Simulation summary

HfNb3V2N6 (P3m1), Pb substituting for Hf, 1 in 4 / DFT (r2SCAN) (remark: doubtful) / ΔE_sub: 6.9 eV